First-principles data

Task: estimate the r2SCAN linear response, mean field result for Fe$_{3}$ZnO$_{6}$ (R3, no. 146) (transition: Curie).
Answer: mean-field Curie temperature by linear response 1103 K

Q: What does r2SCAN linear response give for CrCoRbF$_{6}$ (F-43m, no. 216) (transition: Curie)?
A: The mean-field Curie temperature by linear response is 148 K, the Curie-Weiss temperature by linear response is 148 K, the magnon bandwidth by linear response is 52 meV and the spin-wave stiffness by linear response is 62 meV Å².

In experiments on LaMnO3 (Pnma), the Curie-Weiss temperature is 40 K.
Q: What does r2SCAN+U linear response give for lanthanum manganite (P2$_{1}$/c, no. 14) (transition: Curie)?
A: The mean-field Curie temperature by linear response is 734 K, the Curie-Weiss temperature by linear response is 733 K, the magnon bandwidth by linear response is 183 meV and the spin-wave stiffness by linear response is 257 meV Å².

Task: estimate the r2SCAN+U linear response result for Co$_{2}$Cs$_{3}$O$_{5}$ (Pm, no. 6) (transition: Curie).
Answer: mean-field Curie temperature by linear response 933 K, Curie-Weiss temperature by linear response -922 K and magnon bandwidth by linear response 136 meV